{"formula": "ordered HgTe0.5S0.5", "sg": "#8", "xc": "LDA", "enthalpy of formation [eV atom⁻¹]": -0.2}